Simulation summary

BaPtGaSn$_{2}$ (space group Imm2) by MACE-MPA-0 (machine-learned potential) -> shear modulus (Hill average) 23.13 GPa, Young's modulus (Hill average) 60.69 GPa, Poisson's ratio (Hill average) 0.312, longitudinal speed of sound in a polycrystal 3.227 km/s, transverse speed of sound in a polycrystal 1.688 km/s, elastic Debye temperature 189.4 K